Computed values

BaAl2Si2O8 (P4222)
functional: PBEsol
weighted surface energy of the Wulff shape: 0.43 J/m²
percentage of total facet area from the dominant form in the equilibrium morphology: 81 %
flatness of the crystal's equilibrium form: 1